DFT results

compound; symmetry; system; theory; result
rock-salt rubidium hydride; Fm-3m; under biaxial strain of +1.5% in the (001) plane, other dimensions fixed; PET-MAD-S 1.6 (machine-learned potential); "energy relative to the unstrained structure 1.275 meV atom⁻¹; average in-plane stress (σxx + σyy)/2 (tensile > 0) 0.486 GPa"
β-quartz silica; -; +2% uniaxial deformation along [0001]; DFT (PBEsol); "energy relative to the unstrained structure 1.705 meV atom⁻¹; axial stress under uniaxial loading (tensile positive) 2.047 GPa"
tetragonal hafnium oxide; P4_2/nmc; -1.6% (001) biaxial strain; DFT (PBEsol); "energy relative to the unstrained structure 11.39 meV atom⁻¹; average in-plane stress (σxx + σyy)/2 (tensile > 0) -10.40 GPa"
RuNiAl2; Cmmm; +1% uniaxial strain along [100]; PET-MAD-S 1.6 (machine-learned potential); "energy relative to the unstrained structure 1.028 meV atom⁻¹; axial stress under uniaxial loading (tensile positive) 2.600 GPa"
Ga4Al2P5As; Pmm2; -0.5% uniaxial strain along [010]; GFN1-xTB (tight binding); "energy relative to the unstrained structure 0.168 meV atom⁻¹; axial stress under uniaxial loading (tensile positive) -0.490 GPa"
CuAu-ordered AlGaAs2; -; -0.5% uniaxial deformation along [100]; PET-OMAD-S+D3(BJ) (machine-learned potential); "energy relative to the unstrained structure 0.168 meV atom⁻¹; axial stress under uniaxial loading (tensile positive) -0.497 GPa"
famatinite-type Cu3AsSe4; -; ε = +3% along [100], all other strain components zero; PET-MAD-S 1.6 (machine-learned potential); "energy relative to the unstrained structure 5.389 meV atom⁻¹; axial stress under uniaxial loading (tensile positive) 2.573 GPa"
tetragonal Hg2ClI; I4mm; +2% uniaxial deformation along [110]; DFT (LDA); "energy relative to the unstrained structure 1.387 meV atom⁻¹; axial stress under uniaxial loading (tensile positive) 0.734 GPa"
orthorhombic CdHgPBr; Pmm2; +1.5% uniaxial deformation along [010]; MACE-MPA-0 (machine-learned potential); "energy relative to the unstrained structure 1.414 meV atom⁻¹; axial stress under uniaxial loading (tensile positive) 0.988 GPa"
tetragonal strontium titanate; P4/mbm; +1.6% (110) biaxial strain; DFT (LDA); "energy relative to the unstrained structure 7.603 meV atom⁻¹; average in-plane stress (σxx + σyy)/2 (tensile > 0) 6.347 GPa"
CuAu-I-type Ga2AsSb; -; +0.5% uniaxial deformation along [001]; DFT (PBE); "energy relative to the unstrained structure 0.128 meV atom⁻¹; axial stress under uniaxial loading (tensile positive) 0.319 GPa"
tetragonal NiCu2; I4/mmm; under biaxial strain of +1.6% in the (001) plane, other dimensions fixed; PET-MAD-S 1.6 (machine-learned potential); "energy relative to the unstrained structure 5.778 meV atom⁻¹; average in-plane stress (σxx + σyy)/2 (tensile > 0) 4.981 GPa"